Calculated properties

[GGA-PBE] PbSn2C3 (P3m1): mean electron effective mass = 0.04 m_e